Calculated properties

SOGGA gives Cu2AlTeSe2 (Cm) an electronic density of states near the Fermi level (within about 0.4 eV) of 0.538 states/eV per atom.